Simulation summary

1. La6As5Se in C2/m, temperature: 1800: PET-MAD thermal expansion anisotropy (α_max − α_min along the cell axes) from 300 K to 1800 K in MD with a universal potential 0.3 ppm/K